DFT results

compound, functional, result
Σ5(310) Co grain boundary (variant 2) interstitially doped with H (site 1) and B (site 3), r2SCAN meta-GGA, per-defect segregation energy -0.949 eV; volume expansion per unit boundary area 0.417 angstrom; grain boundary specific resistivity 0.9265 fΩ m²
"S hopping along O-Si⁴⁺-S(for O) in amorphous SiO2, model E (around 31: Si-O-Si 120° and 120°)", "HSE06 (VASP, on a learned potential's structure)", final-state energy relative to the initial state of the hop -0.806 eV; hopping barrier 1.30 eV
"P_Si at the a-Ti0.33Si0.67/Si contact (plane 5, site 1, 4 Si neighbours, sample 1)", "a tunnelling model on r2SCAN (VASP, relaxed)", log₁₀(ρc in Ω·cm²) -9.55
"Σ13(510) grain boundary in Cu, second form, with S for its roomy atom", PET-MAD (a learned potential), per-defect segregation energy -0.857 eV; grain boundary energy 0.616 J m⁻²; volume expansion per unit boundary area 0.720 angstrom
a (20-23) grain boundary in Ru with O in hole 1 and O in hole 3 and O for its roomy atom, r2SCAN meta-GGA, per-defect segregation energy -1.74 eV; grain boundary energy -1.01 J m⁻²; volume expansion per unit boundary area 1.08 angstrom
"In for Si in plane 2 (site 1, with 4 Si as neighbours) at a contact of amorphous Ti0.62Si0.38 on Si, sample 1", HSE06 + SOC, E_seg (bulk → site) -0.88 eV; electron SBH shift 0.306 eV
(100) twist grain boundary (Σ = 5) in copper with one vacancy each on the large-volume and small-volume sites, "LDA (SIESTA, on a learned potential's structure, single-ζ)", grain boundary specific resistivity 0.2218 fΩ m²
exchange reaction of HCOF with F2(H3C)Si-OCF3, r2SCAN-D4 (Psi4), reaction barrier 1.208 eV; energy of reaction -0.361 eV